1. Ba3PbV4O14 (P-1, No. 2): r²SCAN shifted to the HSE06 gap static index of refraction (electronic only) 2.00, clamped-ion dielectric permittivity ε(∞) 3.99, n(589 nm) 2.05, Δn(λ → ∞) 0.067, 589 nm birefringence 0.078, constringence 25
2. MgAs2S4 (C2/m): r²SCAN+rVV10 shifted to the HSE06 gap static index of refraction (electronic only) 2.90, clamped-ion dielectric permittivity ε(∞) 8.39, n(589 nm) 3.06, Δn(λ → ∞) 0.513, 589 nm birefringence 0.977, direct-transition absorption onset at α = 1 × 10⁴ cm⁻¹ 1.11 eV
3. TlBi3F10 (Fm-3m, No. 225): r²SCAN shifted to the HSE06 gap static index of refraction (electronic only) 1.82, clamped-ion dielectric permittivity ε(∞) 3.32, n(589 nm) 1.85, constringence 36, direct-transition absorption onset at α = 1 × 10⁴ cm⁻¹ 5.83 eV, computed offset of the absorption onset above the band gap 0.07 eV
4. K3Tb2TmSe6 (C2/m): r²SCAN+rVV10 shifted to the HSE06 gap static index of refraction (electronic only) 2.28, clamped-ion dielectric permittivity ε(∞) 5.19, n(589 nm) 2.42, Δn(λ → ∞) 0.124, 589 nm birefringence 0.171, constringence 12
5. ZrSn2Se4 (Pbam, No. 55): r²SCAN+rVV10 shifted to the HSE06 gap static index of refraction (electronic only) 3.22, clamped-ion dielectric permittivity ε(∞) 10.3, n(589 nm) 4.29, Δn(λ → ∞) 0.242, 589 nm birefringence 1.221, direct-transition absorption onset at α = 1 × 10⁴ cm⁻¹ 1.10 eV
6. CsRbZnF5 (Pmmm, No. 47): r²SCAN shifted to the HSE06 gap static index of refraction (electronic only) 1.58, clamped-ion dielectric permittivity ε(∞) 2.50, n(589 nm) 1.71, Δn(λ → ∞) 0.249, 589 nm birefringence 0.446, direct-transition absorption onset at α = 1 × 10⁴ cm⁻¹ 2.43 eV
7. RbNaPtP2 (Cmcm): r²SCAN shifted to the HSE06 gap static index of refraction (electronic only) 3.04, clamped-ion dielectric permittivity ε(∞) 9.25, n(589 nm) 3.69, Δn(λ → ∞) 0.998, 589 nm birefringence 1.174, direct-transition absorption onset at α = 1 × 10⁴ cm⁻¹ 1.22 eV
8. BiCuHfS4 (Imma): r²SCAN shifted to the HSE06 gap static index of refraction (electronic only) 3.11, clamped-ion dielectric permittivity ε(∞) 9.65, n(589 nm) 3.57, Δn(λ → ∞) 0.066, 589 nm birefringence 0.402, direct-transition absorption onset at α = 1 × 10⁴ cm⁻¹ 1.61 eV